First-principles data

Crystal & Case & Functional & Remark & Initial-state part of the Al 2p shift (relative to the mean line inside the amorphous Al2O3 without the defect) [eV] & Final-state (screening) part of the Al 2p shift (relative to the mean line inside the amorphous Al2O3 without the defect) [eV] \\
\hline
Al2O3 film on the Si(001) substrate & Al atom (bonded to 4 O at 1.75 to 1.79 Å; 3.2 Å from the defect's centre; 1.7 Å into the amorphous Al2O3 from the interface) at a Si dangling bond (backed by two Si and one O) with P in place of the Si (charge -1; spin moment 1 μB; 0.8 Å into the Si from the interface) in a stack & PBEsol ΔSCF on HSE06 geometries & atoms' shifts narrowly missed their lab check; one small model of the interface; includes a wider rearrangement of the stack; the frozen core made Al's shifts 12% off in test molecules & -0.98 & -0.35 \\